DFT results

r2SCAN+rVV10 predicts that GeMgSe4Zn in No. 82 has a heat of formation of -0.76 eV/atom. r²SCAN gives CsHg2Sb3 in No. 63 a heat of formation of -0.16 eV/atom.